Computed values

With LAK ΔSCF on r²SCAN geometries, we obtain for a Zn atom (with a share of the trapped electrons; neighbours O at 1.96 and 2.00 Å; nearest metal Ga at 2.49 Å; 1.65 Å from the defect) at an O vacancy (charge 0; the missing O was bonded to 2 Ga and 2 Zn; nearest metals Ga at 1.4 Å, Zn at 1.6 Å, Zn at 2.3 Å, Ga at 2.4 Å and Zn at 3.5 Å) in glassy InGaZnO₄ (remark: not checked against measurements; a learned potential made the glass) a Zn 2p chemical shift in binding energy, referenced to the average of all Zn sites in the defect-free film of 0.26 eV.